Compound; Symmetry; System; Method; Remark; Result
gas-phase abstraction Ti(N(CH3)2)2Cl2 + O → Ti(CH3NCH2)(N(CH3)2)Cl2 + OH; -; -; r²SCAN-D4//ωB97X-D3(BJ); the same calculation in ωB97M-V missed its lab check on transition metals' reaction enthalpies; ΔH_rxn at 298 K -81.8 kJ/mol
cubic indium(III) oxide; -; vacancy–hafnium complex (V_O–Hf_In), on In bonded to 6 O at 2.19 Å on average, magnetization 0 μB per cell at charge +3 and 1 μB per cell at charge +2; HSE06; "the pair isn't bound at some charges; the host also self-traps holes; such barriers missed their lab check, and real ones can be far lower"; ΔEb for hole capture, q = +2 (classical, from potential energy curves along the configuration coordinate) 0.67 eV
α-quartz silicon dioxide; P3221; lithium–boron complex (Li_i–B_Si), charge +1, spin 1/2, about C1 symmetry, nucleus: B with 3 O at 1.35 to 1.41 Å, part of the defect, 2.49 Å from the atom with the most spin; HSE06; -; "¹¹B quadrupolar coupling constant CQ 3.53 MHz; EFG asymmetry parameter η 0.23; spin-up minus spin-down electron count in the atom's Voronoi cell -0.002 electrons; l = 1 component of the spin population in the atom's PAW sphere -0.001 electrons"
Si2N2O; Cmc21; cleavage on the (110) plane, sinoite structure, axes c < b < a, cut between atomic planes 1.47 Å apart, with N outermost on both sides; PBEsol on rescaled r²SCAN geometries; not checked against measurements; "relaxed work of separation W_sep in the 1×1 surface cell (both surfaces combined) 3.87 J m-2; ideal work of separation W_sep to create two unrelaxed surfaces 5.41 J m-2; maximum traction under rigid separation (estimated at the r2SCAN peak-traction opening) 42.3 GPa"